Computed values

At the PBEsol level, RhCoCuNi (space group C2, No. 5) shows a total magnetic moment per atom of 0.80 μ_B/atom.

According to PBEsol, ordered Sn0.25Ge0.5Si0.25O2 (space group P3, No. 143) (at 15 gigapascals) has a calculated energy gap of 3.20 eV.